Calculated properties

We ran rev-vdW-DF2 on substitutional Al on the Si site (AlSi) in chromium silicon telluride (R-3) (substituted fraction x = 1/6) (remark: doubtful: the moment doesn't fit the electron count, so bands are partly filled on this k-mesh) and found that its total spin magnetic moment of the cell is 17.9 μ_B and its largest atomic spin magnetic moment is 3.042 μ_B. When substitutional Se on the I site (SeI) in silver iodide (I-4m2) (1-in-16 doping, with +3% equibiaxial strain parallel to (001)) is calculated with PBE (remark: doubtful), the total spin magnetic moment of the cell is 0.259 μ_B and the largest atomic spin magnetic moment is 0.044 μ_B. When Ta substituting for Zr (6-fold site) in Zr2SSe2Te (P3m1) (1 in 8) is calculated with rVV10 (remark: doubtful: the moment doesn't fit the electron count, so bands are partly filled on this k-mesh), the total spin magnetic moment of the cell is 0.775 μ_B and the largest atomic spin magnetic moment is 0.182 μ_B. We ran BLYP on substitutional Bi on the Mg site (BiMg) in Al2 Hf1 Mg1 O6 (Imm2) (substituted fraction x = 1/4) and found that its total spin magnetic moment of the cell is 1 μ_B and its largest atomic spin magnetic moment is 0.386 μ_B. We ran PBE+D3 on O substituting for N (site 4 of 6) in ZnAl6SnN8 (Pm) (1 in 16) and found that its total spin magnetic moment of the cell is 0.926 μ_B and its largest atomic spin magnetic moment is 0.290 μ_B. When C substituting for N (site 4 of 4) in GaAl3N4 (P3m1) (under +3% of biaxial strain in the (0001) plane, 6.25% C) is calculated with PBEsol (remark: doubtful), the total spin magnetic moment of the cell is 1 μ_B and the largest atomic spin magnetic moment is 0.340 μ_B. When Cu substituting for Mn in MnS (R-3m) (1 in 14) is calculated with PBEsol, the total spin magnetic moment of the cell is 4 μ_B and the largest atomic spin magnetic moment is 4.015 μ_B. We ran PBEsol on Ga substituting for Sn in SnSiO4 (C2221) (1 in 4) and found that its total spin magnetic moment of the cell is 1 μ_B and its largest atomic spin magnetic moment is 0.118 μ_B. We ran PBE on substitutional Se on the P site (SeP) (site 1 of 2) in Al2 As1 P1 (R3m) (substituted fraction x = 1/8) (remark: doubtful) and found that its total spin magnetic moment of the cell is 0.333 μ_B and its largest atomic spin magnetic moment is 0.010 μ_B. When a neutral vacancy on the N sublattice (VN) (site 1 of 8) in Ge2 N8 Si3 Sn1 (Pm) (supercell size: 28 atoms) is calculated with LDA (remark: doubtful: the moment doesn't fit the electron count, so bands are partly filled on this k-mesh), the total spin magnetic moment of the cell is 0.875 μ_B and the largest atomic spin magnetic moment is 0.484 μ_B. When a neutral vacancy on the C sublattice (VC) (site 4 of 5) in C5 Si4 Sn1 (P3m1) (supercell size: 30 atoms) is calculated with BLYP (remark: doubtful), the total spin magnetic moment of the cell is 0.401 μ_B and the largest atomic spin magnetic moment is 0.037 μ_B. When substitutional I on the Se site (ISe) (site 1 of 3) in Ga1 In3 S1 Se3 (P3m1) (substituted fraction x = 1/12) is calculated with PBE+D3(BJ) (remark: doubtful), the total spin magnetic moment of the cell is 0.112 μ_B and the largest atomic spin magnetic moment is 0.006 μ_B. We ran LDA on substitutional In on the Ge site (InGe) in a sheet of Ge1 Se4 Sn1 (doped with 25% indium) (remark: doubtful) and found that its total spin magnetic moment of the cell is 0.243 μ_B and its largest atomic spin magnetic moment is 0.020 μ_B. We ran PBE+D3 on Cd substituting for Bi in a sheet of BiSbSeTe2 (1 in 4) (remark: doubtful) and found that its total spin magnetic moment of the cell is 0.005 μ_B and its largest atomic spin magnetic moment is 0.001 μ_B. When a neutral vacancy on the Ge sublattice (VGe) in germanium selenide (Pnma) ((100)-oriented, in-plane biaxial strain of +2%, supercell size 32 atoms) is calculated with rVV10 (remark: doubtful), the total spin magnetic moment of the cell is 0.342 μ_B and the largest atomic spin magnetic moment is 0.033 μ_B. When substitutional Cl on the O site (ClO) in manganese(II) oxide (R-3m) (substituted fraction x = 1/14) is calculated with PBEsol (remark: doubtful), the total spin magnetic moment of the cell is 0.004 μ_B and the largest atomic spin magnetic moment is 3.789 μ_B. When a neutral Sb vacancy in SbOBr (P4/nmm) (24-atom cell) is calculated with r2SCAN+D3(BJ) (remark: doubtful), the total spin magnetic moment of the cell is 0.468 μ_B and the largest atomic spin magnetic moment is 0.049 μ_B. When a neutral As vacancy (site 2 of 7) in Ga5Al2As7 (Cm) (42-atom cell) is calculated with PBE (remark: doubtful), the total spin magnetic moment of the cell is 0.325 μ_B and the largest atomic spin magnetic moment is 0.030 μ_B. We ran LDA on H substituting for O (5-fold site) in RbNa2BO3 (Pmmn) (16.7% H) (remark: doubtful) and found that its total spin magnetic moment of the cell is 0.003 μ_B and its largest atomic spin magnetic moment is 0.000 μ_B. We ran AM05 on substitutional N on the O site (NO) (next to 1 Ge and 2 Hf) in hafnium germanate (Cmmm) (doped with 25% nitrogen) and found that its total spin magnetic moment of the cell is 1 μ_B and its largest atomic spin magnetic moment is 0.529 μ_B. We ran r2SCAN+D4 on substitutional C on the N site (CN) (site 1 of 2) in β-silicon nitride (substituted fraction x = 1/16) and found that its total spin magnetic moment of the cell is 1 μ_B and its largest atomic spin magnetic moment is 0.391 μ_B. When P substituting for Se (site 3 of 3) in SnGeSSe3 (P3m1) (1 in 12) is calculated with HSE06, the total spin magnetic moment of the cell is 1 μ_B and the largest atomic spin magnetic moment is 0.295 μ_B. We ran r²SCAN on substitutional Br on the Cl site (BrCl) in Cl1 Cr1 O4 Sr2 (Pbcm) (substituted fraction x = 1/4) and found that its total spin magnetic moment of the cell is 4 μ_B and its largest atomic spin magnetic moment is 0.746 μ_B. When P substituting for O (next to 3 Sn) in HfSnO4 (P-3m1) (1 in 16) is calculated with PBE+D3(BJ), the total spin magnetic moment of the cell is 1 μ_B and the largest atomic spin magnetic moment is 0.282 μ_B. We ran PBEsol on a neutral La-on-Ta antisite (LaTa) (site 1 of 2) in La1 Lu1 O8 Ta2 (C2) (supercell size: 24 atoms) and found that its total spin magnetic moment of the cell is 1.999 μ_B and its largest atomic spin magnetic moment is 0.397 μ_B. When substitutional Fe on the Ga site (FeGa) (site 1 of 4) in δ-gallium selenide (doped with 4.17% iron) is calculated with PBE+D3(BJ) (remark: doubtful: the moment doesn't fit the electron count, so bands are partly filled on this k-mesh), the total spin magnetic moment of the cell is 4.125 μ_B and the largest atomic spin magnetic moment is 3.115 μ_B. We ran HSE06 on substitutional F on the O site (F_O) in karelianite (vanadium sesquioxide) (substituted fraction x = 1/24) and found that its total spin magnetic moment of the cell is 29 μ_B and its largest atomic spin magnetic moment is 1.610 μ_B. When substitutional In on the Mg site (InMg) in cubic perovskite cesium magnesium fluoride (doped with 25% indium) is calculated with revPBE+D3(BJ), the total spin magnetic moment of the cell is 1 μ_B and the largest atomic spin magnetic moment is 0.986 μ_B. We ran PBE on substitutional P on the Te site (PTe) (site 3 of 6) in Hg6 Se1 Te6 Zn1 (R3m) (doped with 16.7% phosphorus) (remark: doubtful) and found that its total spin magnetic moment of the cell is 0.137 μ_B and its largest atomic spin magnetic moment is 0.025 μ_B. When a neutral vacancy on the Si sublattice (VSi) (site 8 of 8) in Ge1 Si2 (Cm) (supercell size: 36 atoms) is calculated with PBEsol (remark: doubtful), the total spin magnetic moment of the cell is 0.250 μ_B and the largest atomic spin magnetic moment is 0.026 μ_B. We ran PBEsol on substitutional Cu on the Zn site (CuZn) (site 3 of 3) in Cd1 Te2 Zn1 (P3m1) (substituted fraction x = 1/9) (remark: doubtful) and found that its total spin magnetic moment of the cell is 0.318 μ_B and its largest atomic spin magnetic moment is 0.068 μ_B. We ran PBEsol on a neutral H interstitial defect (H_i) in rutile-type manganese(II) fluoride (supercell size: 24 atoms) (remark: doubtful: the cell's symmetry or starting geometry may have kept it from a lower structure) and found that its total spin magnetic moment of the cell is 0.247 μ_B.